AM05 predicts that FeGa₅Hf (P4/mmm, No. 123) (uniaxially strained by -3.6% along [100]) has an average DOS within approximately ±0.2 eV of the Fermi level of 0.345 states/eV per atom.
r2SCAN+D3(BJ)-ATM predicts that GaHf₂N (P6₃/mmc, No. 194) has a cell volume per atom of 15 Å³/atom.
HSE06 predicts that wurtsalt N₂ZnZr (biaxially strained by -1.5% in the (0001) plane) has a calculated band-gap energy of 3.1 eV.
r2SCAN gives Ni₂Ru₃ (R3̄m, No. 166) (remark: without LO-TO splitting) a top zone-centre optical mode of 247 cm-1.
OFR2 predicts that Ag₃Cu₂La (P6/mmm, No. 191) (lattice fixed to that of LaPt₂Ag₃) has an average DOS within approximately ±0.2 eV of the Fermi level of 0.524 states/eV per atom.
HSE06 predicts that Cd₃SSe₂TeZn (P1, No. 1) (remark: doubtful: it includes the strain energy of another functional's geometry) has an excess enthalpy over a mechanical mixture of I4̄ Zn₄SSe₂Te and I4̄ Cd₄SSe₂Te of 4.454 meV atom⁻¹.
HSEsol gives LuN₄Zr₃ (Pm3̄m, No. 221) an average DOS within approximately ±0.2 eV of the Fermi level of 0.217 states/eV per atom.
PET-OMAD-S (machine-learned potential) gives AgAl₃Ti₂ (P3m1, No. 156) a bulk modulus B_0 of 100 GPa.
r2SCAN predicts that GaHf₄P (I422, No. 97) has a ρ of 12.16 g/cm3, an average distance from each atom to its closest neighbor of 2.729 Å, an a-axis length of 6.531 Å, a lattice parameter c of 5.216 Å and an average distance from the Ga site to its 10 nearest neighbors of 2.753 Å.
MACE-MPA-0 (machine-learned potential) gives SScSeY (Pm, No. 6) a formation energy per atom of -1.8 eV/atom.
PBEsol predicts that ordered BaS₀.₅Te₀.₅ (R3m, No. 160) has a relative energy E_rel (reference: R3̄m structure) of 51.68 meV atom⁻¹.
SCAN+rVV10 predicts that NiPdIn4 (P4/mmm) has a cell volume per atom of 20 Å³/atom.